crystal & system & method & remark & energy relative to adsorbed P [eV] \\
\hline
interstitial P in the Ir(100) subsurface & 1.7 × 10¹⁴ P atoms/cm², most stable position in the 2.15–4.3 Å depth range & rev-vdW-DF2 & this method missed its lab check on pure metals; the real surface reconstructs, unlike this one; a host atom moved far off its site; reference state: not fully relaxed & 4.71 \\